Simulation summary

Compound, Symmetry, System, Functional, Remark, Result
fcc K, -, r²SCAN geometry, HSE06 + Boltzmann transport with a constant relaxation time, the same calculation in r2SCAN missed its lab check on Hall coefficients for a constant mean free path, low-field ordinary Hall constant at 295 K (positive if hole-like) -4.80 ×10⁻¹⁰ m³/C
hexagonal Laves phase ZrOs₂, -, r²SCAN geometry, r2SCAN + SOC + Boltzmann transport with a constant mean free path, the same calculation in r2SCAN missed its lab check, ordinary Hall coefficient R_0 at 295 K in a weak field parallel to a (negative for electron-like carriers) -2.14 ×10⁻¹⁰ m³/C; ordinary Hall resistivity per unit field ρ_H/B at 295 K for weak B along c (negative for electron-like conduction) -2.32 ×10⁻¹⁰ m³/C; orientationally averaged weak-field ordinary Hall coefficient at 295 K -2.20 ×10⁻¹⁰ m³/C
NaIrO₃, Cmcm, r2SCAN-optimized geometry with lattice parameters a < c < b, r2SCAN + Boltzmann transport with a constant mean free path, "this method missed its lab check; so anisotropic that a polycrystal's value can lie far from the mean; numerically unsure, as it hardly conducts in one direction", ordinary Hall coefficient R_0 at 295 K in a weak field parallel to a (negative for electron-like carriers) -6.30 ×10⁻¹⁰ m³/C; weak-field ordinary Hall coefficient at 295 K with the magnetic field along the b axis -1.67 ×10⁻¹⁰ m³/C; ordinary Hall resistivity per unit field ρ_H/B at 295 K for weak B along c (negative for electron-like conduction) 0.292 ×10⁻¹⁰ m³/C; orientationally averaged weak-field ordinary Hall coefficient at 295 K -2.56 ×10⁻¹⁰ m³/C
NaPd₃O₄, Pm3̄n, r²SCAN geometry, r2SCAN + SOC + Boltzmann transport with a constant relaxation time, the same calculation in r2SCAN missed its lab check on Hall coefficients for a constant mean free path, low-field ordinary Hall constant at 295 K (positive if hole-like) 1.91 ×10⁻¹⁰ m³/C
CrP₂, C2/m, "crystal structure from r²SCAN, cell edges b, c, a in order of increasing length", PBEsol + Boltzmann transport with a constant mean free path, the same calculation in r2SCAN missed its lab check; a component's sign depends on the scattering that is assumed; so anisotropic that a polycrystal's value can lie far from the mean, orientationally averaged weak-field ordinary Hall coefficient at 295 K -0.022 ×10⁻¹⁰ m³/C
C15 YIr₂, -, r²SCAN geometry, HSE06 + Boltzmann transport with a constant relaxation time, the same calculation in r2SCAN missed its lab check on Hall coefficients for a constant mean free path; the mean Hall coefficient's sign depends on the scattering that is assumed, low-field ordinary Hall constant at 295 K (positive if hole-like) -2.12 ×10⁻¹⁰ m³/C
Pd₃Te₂, Cmcm, r2SCAN-optimized geometry with lattice parameters a < c < b, LAK + Boltzmann transport with a constant relaxation time, the same calculation in r2SCAN missed its lab check on Hall coefficients for a constant mean free path; a component's sign depends on the scattering that is assumed; so anisotropic that a polycrystal's value can lie far from the mean, ordinary Hall coefficient R_0 at 295 K in a weak field parallel to a (negative for electron-like carriers) 1.14 ×10⁻¹⁰ m³/C; weak-field ordinary Hall coefficient at 295 K with the magnetic field along the b axis -0.049 ×10⁻¹⁰ m³/C; ordinary Hall resistivity per unit field ρ_H/B at 295 K for weak B along c (negative for electron-like conduction) 1.39 ×10⁻¹⁰ m³/C; orientationally averaged weak-field ordinary Hall coefficient at 295 K 0.828 ×10⁻¹⁰ m³/C
La₃Al, Pm3̄m, r²SCAN geometry, HSE06 + Boltzmann transport with a constant relaxation time, the same calculation in r2SCAN missed its lab check on Hall coefficients for a constant mean free path; the lattice has imaginary phonons at 295 K in one or more functionals, low-field ordinary Hall constant at 295 K (positive if hole-like) -0.166 ×10⁻¹⁰ m³/C
Zr5Al3C, P63/mcm, r2SCAN structure, r2SCAN + Boltzmann transport with a constant relaxation time, this method missed its lab check on Hall coefficients for a constant mean free path; so anisotropic that a polycrystal's value can lie far from the mean, ordinary Hall coefficient R_0 at 295 K in a weak field parallel to a (negative for electron-like carriers) -4.36 ×10⁻¹⁰ m³/C; ordinary Hall resistivity per unit field ρ_H/B at 295 K for weak B along c (negative for electron-like conduction) 11.9 ×10⁻¹⁰ m³/C; orientationally averaged weak-field ordinary Hall coefficient at 295 K 1.07 ×10⁻¹⁰ m³/C
YNiGe₃, Cmmm, r2SCAN-optimized geometry with lattice parameters a < c < b, PBEsol + Boltzmann transport with a constant mean free path, the same calculation in r2SCAN missed its lab check; a component's sign depends on the scattering that is assumed; so anisotropic that a polycrystal's value can lie far from the mean, ordinary Hall coefficient R_0 at 295 K in a weak field parallel to a (negative for electron-like carriers) -0.230 ×10⁻¹⁰ m³/C; weak-field ordinary Hall coefficient at 295 K with the magnetic field along the b axis 4.47 ×10⁻¹⁰ m³/C; ordinary Hall resistivity per unit field ρ_H/B at 295 K for weak B along c (negative for electron-like conduction) -3.43 ×10⁻¹⁰ m³/C; orientationally averaged weak-field ordinary Hall coefficient at 295 K 0.270 ×10⁻¹⁰ m³/C
BaCu, P6₃/mmc, r²SCAN geometry, r2SCAN + Boltzmann transport with a constant relaxation time, "this method missed its lab check on Hall coefficients for a constant mean free path; without dispersion, so weakly bound layers or chains may lie too far apart; a component's sign depends on the scattering that is assumed", ordinary Hall coefficient R_0 at 295 K in a weak field parallel to a (negative for electron-like carriers) 0.391 ×10⁻¹⁰ m³/C; ordinary Hall resistivity per unit field ρ_H/B at 295 K for weak B along c (negative for electron-like conduction) -1.49 ×10⁻¹⁰ m³/C; orientationally averaged weak-field ordinary Hall coefficient at 295 K -0.235 ×10⁻¹⁰ m³/C
CsCl-type IrGa, Pm3̄m, r²SCAN geometry, LAK + Boltzmann transport with a constant relaxation time, the same calculation in r2SCAN missed its lab check on Hall coefficients for a constant mean free path; the mean Hall coefficient's sign depends on the scattering that is assumed, low-field ordinary Hall constant at 295 K (positive if hole-like) 1.64 ×10⁻¹⁰ m³/C